First-principles data

formula & space group & system & method & remark & result \\
\hline
TaNb2B2 & P4/mbm & +1.5% biaxial strain in the (001) plane & LDA & - & calculated band gap 0.00 eV \\
Sn2Si3 & Imm2 & on the lattice of Ge2Si3 & PBEsol & - & calculated band gap 0.00 eV \\
V$_2$InCuO$_6$ & P4/mmm, #123 & - & PBEsol & - & lattice constant a 3.724 Å; lattice constant c 7.564 Å; density 5.955 g/cm³; mean distance to the nearest neighbour 2.012 Å \\
NiLa$_2$GeO$_6$ & R$\bar{3}$, #148 & - & PBE+U & - & energy of formation -2.88 eV per atom \\
cubic barium stannate & - & -1.2% biaxial strain in the (110) plane & rigid-ion Morse (force field) & - & energy relative to the unstrained cell 4.044 meV/atom; mean in-plane stress, positive in tension -3.917 GPa \\
Zn$_3$Mg$_2$O$_5$ & Imm2, #44 & - & rigid-ion Morse (force field) & - & bulk modulus 139 GPa \\
CoCdTe$_2$ & P$\bar{4}$m2, #115 & - & mBJ & - & calculated band gap 1.62 eV \\
AuPtV$_2$Cs & P2$_1$/c, #14 & - & PBE & - & volume 27.0 Å³ per atom \\
BiCd$_2$ & P6/mmm, #191 & - & WC+SOC & - & calculated band gap 0.00 eV \\
A15 IrMo$_3$ & - & +2.4% biaxial strain in the (001) plane & PBEsol & - & density of states within about 0.2 eV of the Fermi level 1.227 states/eV per atom; energy relative to the unstrained cell 30.86 meV/atom; mean in-plane stress, positive in tension 13.00 GPa \\
NiCoRuTi & F$\bar{4}$3m, #216 & - & r2SCAN & doubtful: it includes the strain energy of another functional's geometry & energy of formation -0.21 eV per atom \\
Zn$_2$Cd$_3$MgTe$_6$ & P3m1, #156 & - & rSCAN & - & volume 32.6 Å³ per atom \\